Formula  Space group  Method  Inverse range of the screening [Å⁻¹]
Nd3GaO6  Cmc21, orthorhombic  a fit to the RPA's screening (on r2SCAN's bands)  1.36
RaSc2F8  C2/m  a fit to the RPA's screening (on r2SCAN's bands)  1.49
delafossite YCuO2  R-3m, rhombohedral  a fit to the RPA's screening (on r2SCAN's bands)  1.33
La3InTe6  Cmc21, orthorhombic  a fit to the RPA's screening (on r2SCAN's bands)  1.17
YAl3N4  Cm  a fit to the RPA's screening (on r2SCAN's bands)  1.36
pyrochlore La2Hf2O7  -  a fit to the RPA's screening (on r2SCAN's bands)  1.42
Cu2ZrSeS2  C2/m, monoclinic  a fit to the RPA's screening (on r2SCAN's bands)  1.28
CaNdYBeO5  Pna21, orthorhombic  a fit to the RPA's screening (on r2SCAN's bands)  1.45
Tl2Te3  C2/c, monoclinic  a fit to the RPA's screening (on r2SCAN's bands)  1.14
BiZn2VO6  Pnma  a fit to the RPA's screening (on r2SCAN's bands)  1.34
orthorhombic ZnSiN2  -  a fit to the RPA's screening (on r2SCAN's bands)  1.45
LaAl3Br12  P3121, trigonal  a fit to the RPA's screening (on r2SCAN's bands)  1.13